[B3LYP-D4/C-PCM] the second intermediate in the aqueous oxidation of the Si-As bond of SiH2(OH)-AsH2 (a cluster model of arsenic-doped silicon) by H2O2 with F⁻, 3 further explicit waters, etchant at 1 mol/L, its parts already together, multistep oxidation; at this point: with the bond broken and a new group on the center: silicon–arsenic separation along the bond to the leaving group = 3.683 angstrom, new Si–F bond length = 1.636 angstrom, angle of the new bond relative to the bond to the leaving group = 177 degrees
[DFT-r2SCAN] in-plane diffusion of Ti in the Σ3 (111)/[1-10] symmetric tilt GB of BCC W (remark: this method missed its lab check): diffusion activation energy along [1-10], including any defect formation = 2.54 eV, diffusion activation energy along [11-2], including any defect formation = 2.54 eV, activation energy in the easiest direction minus the bulk value = -3.03 eV, lowest grain-boundary diffusion activation energy relative to bulk, including the segregation energy = -2.96 eV
[ωB97M-V//r²SCAN+rVV10] Mo(CO)6 adsorbed on bare Si0.5Ge0.5(100), with buckled dimers (p(2×2)), coverage 0.82 per nm², intact (remark: the same calculation in r2SCAN+rVV10 missed its lab check; one random arrangement of the alloy; at best metastable, as a reacted form is lower in r2SCAN+rVV10): ΔE_ads (negative means binding) = -0.62 eV
[r²SCAN+rVV10] adsorbed ClF₃ on Si(111):Cl with every surface Si site bearing one Cl, intact molecule, surface coverage 0.87 nm^-2 (remark: not checked against measurements; at best metastable, as a reacted form is lower in r2SCAN+rVV10): ΔE_ads (negative means binding) = -0.24 eV
[PBEsol on rescaled r²SCAN geometries] HfN (Fm-3m, no. 225), He bound to the N vacancy, He surrounded by 3 Hf and 3 N, including the cost of creating the vacancy, relative to gas-phase He and pure elemental N (remark: not checked against measurements): E_sol (no ZPE) = 6.82 eV, solution energy E_sol with r²SCAN ZPE = 6.93 eV
[PBEsol (partly with r²SCAN force constants) + T-matrix and Boltzmann transport] diamond-cubic Ge (Fd-3m), Te on Ge's site, charge +1, 1 unpaired electron, no free-carrier scattering, 1e20 defects/cm³ (remark: the same calculation in r2SCAN missed its lab check on dopants that give free carriers; leaves out scattering by the defect's spin or reorientation; from a small supercell, whose images affect the defect strongly; the host's gap nearly or wholly closes in this functional): κL reduction at 300 K = 30 %, added lattice thermal resistivity Δ(1/κL) at 300 K = 8.7 m K/kW
[PBEsol on HSE06 geometries] C (Fd-3m, no. 227), substitutional N complexed with substitutional Be (N_C–Be_C), charge +1, spin 1, about C3v symmetry, nucleus: N with 3 C at 1.51 Å and 1 Be at 1.59 Å, part of the defect, 2.75 Å from the atom with the most spin: isotropic ¹⁴N hfcc = -1.08 MHz, ¹⁴N dipolar HFCC A_dip (A∥ = A_iso + 2A_dip) = -0.12 MHz, quadrupolar coupling constant CQ for nitrogen-14 = -4.81 MHz, atomic spin population (Voronoi partitioning) = 0.009 electrons
[DFT-r2SCAN] Al6Re (Cmcm), interstitial Re (remark: not checked against measurements; a lower path may exist): migration volume along c = -5.1 Å^3, Vineyard prefactor of the jump rate, c-axis hop = 24 THz, absolute value of the imaginary vibrational frequency at the transition state for the jump along the c axis = 1.0 THz
[r²SCAN on HSE06 geometries] rutile SnO₂, Sn vacancy complexed with a Nb-for-Sn substitution (V_Sn–Nb_Sn), charge -2, spin 1/2, about C1 symmetry, nucleus: Sn with 6 O at 1.93 to 2.12 Å, 2.1 Å from the atom with the most spin: atomic spin population (Voronoi partitioning) = -0.006 electrons
[DFT-PBEsol] Ru (P63/mmc), randomly placed Ta atoms on Ru sites, 6.2 per 100 lattice sites: shortest Ta–Ta distance = 2.81 angstrom, smallest separation between any tantalum atom and its nearest ruthenium neighbour = 2.55 angstrom, shortest Ru–Ru distance = 2.58 angstrom
[rev-vdW-DF2//r²SCAN+rVV10] initially bare amorphous Al2O3, after adsorbing 14.4 HCl per nm², 1.11 nm² cell (remark: a rebuilt layer, which a real surface needn't reach; one patch of a glass that a learned potential made): modification-induced vacuum level shift, measured against the potential deep inside the slab = 1.57 eV
[HSE06 on r²SCAN geometries] amorphous Ga2O3, O atom (bonded to 3 Ga; 3.83 Å from the defect) at an O vacancy holding one H (charge +1; as H on metal; the missing O was bonded to 3 Ga; nearest metals Ga at 2.0 Å, Ga at 2.0 Å, Ga at 2.2 Å, Ga at 3.1 Å and Ga at 3.3 Å) (remark: such values missed their lab check; a learned potential made the glass): ¹⁷O quadrupole coupling C_Q (eQV_zz/h) = 6.07 MHz